Computed values

compound & space group & functional & result \\
\hline
Ba$_{2}$CaSe$_{3}$ & P$\bar{3}$m1 & SevenNet-0+D3(BJ) (machine-learned potential) & G$_{Hill}$ 20.05 GPa; VRH Young's modulus 51.96 GPa; elastic constant C$_{11}$ 65.21 GPa; elastic constant C$_{12}$ 28.04 GPa; elastic constant C$_{13}$ 32.86 GPa; elastic constant C$_{33}$ 63.82 GPa \\
MoRu$_{2}$Co & Pmm2 & SevenNet-l3i5 (machine-learned potential) & G$_{Hill}$ 76.12 GPa; VRH Young's modulus 208.6 GPa; VRH Poisson's ratio 0.370; aggregate compressional wave velocity V$_{P}$ 5.809 km/s; speed of sound (shear waves, polycrystal) 2.640 km/s; Debye temperature from elastic constants 371.5 K \\
Ca$_{4}$ZnTe$_{4}$S & Immm & PET-MAD-S 1.6 (machine-learned potential) & G$_{Hill}$ 19.64 GPa; VRH Young's modulus 51.32 GPa; VRH Poisson's ratio 0.307; aggregate compressional wave velocity V$_{P}$ 4.013 km/s; speed of sound (shear waves, polycrystal) 2.118 km/s; Debye temperature from elastic constants 229.1 K \\
Mn$_{4}$Fe$_{3}$Ni & I4/mmm & MEAM (force field) & G$_{Hill}$ 63.61 GPa; VRH Young's modulus 167.8 GPa; elastic constant C$_{11}$ 271.2 GPa; elastic constant C$_{12}$ 57.58 GPa; elastic constant C$_{13}$ 134.5 GPa; elastic constant C$_{33}$ 195.3 GPa \\